Computed values

[PBE+D3(BJ)] Ga4N3P (Pmm2): ΔHf = 0.07 eV/atom
[DFT (PBE)] Cd3SSeTe (P3m1): ΔHf = -0.54 eV/atom
[DFT (PBE)] Ta2NbAsO10 (Pm): ΔHf = -2.25 eV/atom
[PET-MAD-S 1.6 (machine-learned potential)] Al2B3N5 (C2): ΔHf = -1.22 eV/atom
[rev-vdW-DF2] ordered NbS1.5Se0.25Te0.25 (P3m1) (remark: doubtful: it includes the strain energy of another functional's geometry): ΔHf = -1.05 eV/atom
[DFT-LDA] ordered InTe0.25Se0.25S0.5 (R3m): ΔHf = -0.49 eV/atom
[r²SCAN+rVV10] TaMoAs2Cl2 (P-6m2) (remark: doubtful: it includes the strain energy of another functional's geometry): ΔHf = -0.50 eV/atom
[PW91] zinc bismuth oxide (ZnBi2O6) (P42/mnm) (remark: doubtful: it includes the strain energy of another functional's geometry): ΔHf = -1.00 eV/atom
[PBE+D3(BJ)] Cs2HgGeCl6 (Amm2) (remark: doubtful: it includes the strain energy of another functional's geometry): ΔHf = -1.43 eV/atom
[DFT (PBEsol)] Pd-Au compound PdAu (Pm-3m): ΔHf = -0.06 eV/atom
[DFT-LDA] NbReS2Se2 (P-6m2): ΔHf = -0.68 eV/atom
[PBE+D3(BJ)] MgGeO2 (P4mm): ΔHf = -1.69 eV/atom